Simulation summary

* amorphous In-Ga-Zn-O (In:Ga:Zn = 1:2:1), Ga atom (bonded to 5 O; 2.41 Å from the defect) at interstitial H (charge -1; as a hydroxyl; nearest metals Ga at 2.4 Å, Ga at 2.4 Å, In at 2.8 Å, Ga at 2.9 Å and Ga at 3.0 Å): HSE06 on r²SCAN geometries (remark: such values missed their lab check; a learned potential made the glass; it may ionize in a larger cell; metals trap two of the electrons, and in HSE06 such forms are almost never as stable as charge +1; includes a lasting rearrangement of the glass) ⁷¹Ga quadrupolar coupling constant C_Q 26.8 MHz
* amorphous In-Ga oxide (In:Ga = 1:5), Ga atom (bonded to 5 O; to 4 O without the defect; 3.49 Å from the defect) at interstitial H (charge +1; as a hydroxyl; nearest metals Ga at 2.3 Å, Ga at 2.5 Å, In at 2.8 Å, Ga at 2.8 Å and In at 3.3 Å): LAK on r²SCAN geometries (remark: such values missed their lab check; a learned potential made the glass; includes a lasting rearrangement of the glass) ⁷¹Ga quadrupolar coupling constant C_Q 22.9 MHz
* amorphous In-Ga-Zn oxide (In:Ga:Zn = 1:4:1), Ga atom (neighbours O at 1.83, 1.89 and 1.91 Å; H at 1.55 Å; nearest metal Zn at 3.12 Å; 1.55 Å from the defect) at an O vacancy with one H 2.5 Å away (charge +1; as H on metal; the missing O was bonded to 3 Ga; the metals nearest to the vacant site are Ga at 1.8 Å, Ga at 2.2 Å, Ga at 2.3 Å, Zn at 2.8 Å and Ga at 3.1 Å): HSE06 on r²SCAN geometries (remark: such values missed their lab check; a learned potential made the glass) ⁷¹Ga quadrupolar coupling constant C_Q -27.7 MHz, electric-field-gradient (EFG) asymmetry η 0.67
* amorphous Ga-Zn-O with Ga:Zn = 1:5, Ga atom (bonded to 4 O at 1.81 to 1.88 Å) (the higher in coupling of 2 such), defect-free, quenched sample 5: r²SCAN with semicore states (remark: such values missed their lab check; a learned potential made the glass) ⁷¹Ga quadrupolar coupling constant C_Q 17.7 MHz